Calculations on a hafnium atom occupying a titanium lattice site (Hf_Ti) (site 1 of 2) in Ti3V2CrC6 (C2/m) (1 out of 6) with PBEsol (remark: doubtful) yield an energy of substitution of 0.48 eV.
With HSE06, we obtain for a selenium atom occupying a tellurium lattice site (Se_Te) (site 2 of 8) in MgCd7Te8 (R3m) (1 out of 24) an energy of substitution of -0.25 eV.
With optPBE-vdW, we obtain for Rb substituting for Ba in BaPt3Cu2 (P6/mmm) (1 in 6) (remark: doubtful: it includes the strain energy of another functional's geometry) an energy of substitution of 2.55 eV.
Calculations on Sb substituting for Ge in La2Ni4GeP3 (P-4m2) (1 in 4) with HSE06 yield an energy of substitution of 0.74 eV.
Calculations on a zinc atom occupying a cadmium lattice site (Zn_Cd) in Rb2MgCdF6 (Fm-3m) (1 out of 4) with MACE-MPA-0 (machine-learned potential) yield an energy of substitution of -0.26 eV.
Calculations on a zinc atom occupying a gold lattice site (Zn_Au) in Nb3Au2 (I4/mmm) (1 out of 10) with PBEsol yield an energy of substitution of 0.21 eV.
Calculations on a germanium atom occupying a tin lattice site (Ge_Sn) (6-fold site) in PdNiAu2Sn4 (P2/m) (1 out of 16) with r2SCAN+SOC (remark: doubtful: it includes the strain energy of another functional's geometry) yield an energy of substitution of 0.44 eV.
Calculations on an antimony atom occupying a titanium lattice site (Sb_Ti) in HfTiSe3Te (P2_1/m) (1 out of 4) with HSE06+D3(BJ) (remark: doubtful: it includes the strain energy of another functional's geometry) yield an energy of substitution of 3.14 eV.
Calculations on a sulfur atom occupying an oxygen lattice site (S_O) in Sc3InO (R-3m) (1 out of 7) with LDA (remark: doubtful: it includes the strain energy of another functional's geometry) yield an energy of substitution of 3.57 eV.
With r2SCAN+SOC, we obtain for a strontium atom occupying an yttrium lattice site (Sr_Y) (next to 7 Pd) in Y4Pd3Cu (Pmm2) (1 out of 16) (remark: doubtful: it includes the strain energy of another functional's geometry) an energy of substitution of 0.91 eV.
With N12, we obtain for a hafnium atom occupying a calcium lattice site (Hf_Ca) in cubic CaSiO3 perovskite (1 out of 8) (remark: doubtful: the cell's symmetry or starting geometry may have kept it from a lower structure) an energy of substitution of 6.41 eV.
With PET-MAD-S 1.6 (machine-learned potential), we obtain for an aluminum atom occupying a silicon lattice site (Al_Si) in La2Fe2GeSi (P4mm) (1 out of 4) an energy of substitution of 1.07 eV.
With SOGGA, we obtain for an aluminum atom occupying a zinc lattice site (Al_Zn) (12-fold site) in YPd4Zn8 (C2/m) (1 out of 16) (remark: doubtful: it includes the strain energy of another functional's geometry) an energy of substitution of -0.58 eV.
Calculations on a vanadium atom occupying a molybdenum lattice site in monoclinic HfMo2O8 (C2/c) (1 out of 8) with AM05 (remark: doubtful: it includes the strain energy of another functional's geometry) yield an energy of substitution of 1.05 eV.
With MACE-MPA-0 (machine-learned potential), we obtain for Cd substituting for Zn in Sc4Zn (I4/mmm) (1 in 5) an energy of substitution of 0.27 eV.
Calculations on Zr substituting for Ti in TiRhCuSn (F-43m) (1 in 8) with r2SCAN yield an energy of substitution of -0.29 eV.
Calculations on a hafnium atom occupying a titanium lattice site (Hf_Ti) (site 1 of 7) in Ti13Nb3 (Amm2) (1 out of 26) with PET-OMAD-S (machine-learned potential) (remark: doubtful: it relaxed to a cell whose proportions differ from the given one's by over 8%) yield an energy of substitution of 0.21 eV.
Calculations on a palladium atom occupying a silicon lattice site (Pd_Si) in stannite Cu2HgSiTe4 (1 out of 4) with vdW-DF3-opt2 (remark: doubtful: it includes the strain energy of another functional's geometry) yield an energy of substitution of 0.45 eV.
With PET-OMat-S (machine-learned potential), we obtain for a lead atom occupying a platinum lattice site (Pb_Pt) in Pt3Bi2Se2 (I2_13) (1 out of 12) an energy of substitution of 1.25 eV.
With r2SCAN, we obtain for a gallium atom occupying an indium lattice site (Ga_In) (site 2 of 3) in In3P2As (P-4m2) (1 out of 24) an energy of substitution of -0.07 eV.
Calculations on a gold atom occupying a silicon lattice site (Au_Si) in beta1-Ni3Si (1 out of 8) with r2SCAN yield an energy of substitution of 2.99 eV.
With HSE06, we obtain for an aluminum atom occupying a gallium lattice site (Al_Ga) in In3Ga2N5 (I-4m2) (1 out of 10) an energy of substitution of -1.76 eV.
With LDA, we obtain for O substituting for N in V3AsN (Cmcm) (1 in 6) (remark: doubtful: it includes the strain energy of another functional's geometry) an energy of substitution of -0.66 eV.
Calculations on Pt substituting for Ta in TaS2 (R-3m) (1 in 8) with LDA (remark: doubtful: it includes the strain energy of another functional's geometry) yield an energy of substitution of 3.02 eV.
Calculations on a chlorine atom occupying a selenium lattice site (Cl_Se) in LiH2SeI (Pmma) (1 out of 8) with PBEsol (remark: doubtful) yield an energy of substitution of 1.18 eV.
With GAM, we obtain for Ag substituting for Cu (site 1 of 2) in Sr2Cu3O5 (Cmmm) (1 in 12) (remark: doubtful: it includes the strain energy of another functional's geometry) an energy of substitution of 0.84 eV.
Calculations on a cadmium atom occupying a gallium lattice site (Cd_Ga) in Sc2RhGa3 (P6_3/mmc) (1 out of 18) with MACE-MPA-0 (machine-learned potential) yield an energy of substitution of 1.21 eV.
With HSE06, we obtain for a chlorine atom occupying a tellurium lattice site (Cl_Te) in Sc6IrTe2 (P31m) (1 out of 12) an energy of substitution of 0.47 eV.
With r2SCAN, we obtain for an aluminum atom occupying a tin lattice site (Al_Sn) in SnGe9 (I-4m2) (1 out of 5) an energy of substitution of -0.12 eV.
With r2SCAN, we obtain for a tin atom occupying an antimony lattice site (Sn_Sb) in BaMg2SbBi (P3m1) (1 out of 9) (remark: doubtful) an energy of substitution of 1.76 eV.
Calculations on a cadmium atom occupying a magnesium lattice site (Cd_Mg) in Mg6Si2N (Fm-3m) (1 out of 48) with LDA (remark: doubtful: it includes the strain energy of another functional's geometry) yield an energy of substitution of 0.89 eV.
Calculations on Bi substituting for Se (site 2 of 3) in Rb2Sb2SSe3 (P1) (1 in 12) with r2SCAN yield an energy of substitution of 2.24 eV.